Calculated properties

Formula & Space group & System & Theory & Remark & Result \\
\hline
SrCuAgGeS₃Se & P1, triclinic & P = 2 GPa & HSE & doubtful: this method may have relaxed the cell to another structure than the given one & calculated smallest direct gap 2.010 eV \\
CoSnSi & P2₁/m, monoclinic & - & MACE-MPA-0 (machine-learned potential) & - & formation energy -0.20 eV/atom \\
LaY₂Cu & P4/mmm, tetragonal & - & GGA-PBEsol & - & resistivity times mean free path, ρλ (mean over directions) 11.54 10⁻¹⁶ Ω m²; resistivity times mean free path, ρλ (in the basal plane) 9.759 10⁻¹⁶ Ω m²; resistivity times mean free path, ρλ (along c) 18.16 10⁻¹⁶ Ω m²; Poisson's ratio (Hill average) 0.275; longitudinal speed of sound in a polycrystal 3.620 km/s; transverse speed of sound in a polycrystal 2.017 km/s \\
alpha-arsenic telluride & - & biaxial ε∥ = +2%, (001) plane & HSE06+D3 & - & lowest optical phonon at the zone centre (negative if imaginary) 38.25 cm⁻¹ \\
Cs2RbTlPd2S4 & Cm & +2.25% shear strain between [001] and [010] & r²SCAN & - & mean distance to the nearest neighbour 2.753 Å; shortest distance from Rb to its first shell of neighbours 3.450 Å; longest distance from Rb to its first shell of neighbours 4.516 Å \\
Cd₂Sn₂As₂BiSb & C2, monoclinic & P = 2 GPa & SevenNet-l3i5+D3(BJ) (machine-learned potential) & doubtful: it relaxed to a cell whose proportions differ from the given one's by over 8% & lowest optical phonon at the zone centre (negative if imaginary) 23.64 cm⁻¹ \\
rhombohedral potassium niobate & R3m, rhombohedral & uniaxially strained by +1.5% along [11̄00], zero transverse strain & PET-OMAD-S+D3(BJ) (machine-learned potential) & - & lowest optical phonon at the zone centre (negative if imaginary) 162.8 cm⁻¹ \\
MoCu2 & I4/mmm & - & PET-OMat-S (machine-learned potential) & - & shear modulus (Hill average) 54.92 GPa; Young's modulus (Hill average) 148.8 GPa; elastic constant C11 269.1 GPa; elastic constant C12 120.0 GPa; elastic constant C13 149.0 GPa; elastic constant C33 180.3 GPa \\
Sn₃SeTe₂ & Immm, orthorhombic & - & GGA-PBEsol & - & formation energy -0.33 eV/atom \\
Be2Zn3S3Te2 & R3m & - & PET-MAD-S 1.6 (machine-learned potential) & - & shear modulus (Hill average) 34.99 GPa; Young's modulus (Hill average) 88.82 GPa; elastic constant C11 108.3 GPa; elastic constant C12 42.63 GPa; elastic constant C13 34.46 GPa; elastic constant C33 139.9 GPa \\
CdZn₃SeTe₃ & R3m, rhombohedral & P = 8 GPa & r2SCAN+D4 & - & calculated smallest direct gap 1.786 eV \\
LaY3Sb2Se2 & Pm & -1.5% biaxial strain in the (100) plane & vdW-DF2 & - & volume 29.9 Å³/atom \\
RuCuAl2 & Fm-3m & - & PET-OMat-S (machine-learned potential) & - & lowest optical phonon at the zone centre (negative if imaginary) 154.2 cm⁻¹ \\
ZnHg₃Se₂Te₂ & Cmm2, orthorhombic & - & DFT-LDA & - & shear modulus (Hill average) 17.09 GPa; Young's modulus (Hill average) 47.11 GPa; Poisson's ratio (Hill average) 0.378; longitudinal speed of sound in a polycrystal 3.323 km/s; transverse speed of sound in a polycrystal 1.472 km/s; elastic Debye temperature 162.1 K \\
Lu₂PbI₂ & R3̄m, rhombohedral & - & HSE06+D3(BJ) & - & calculated band gap 0.31 eV \\
NbTaCo & Imma, orthorhombic & cell parameters taken from NbTaV & r²SCAN & - & net magnetic moment 0.51 μB/atom \\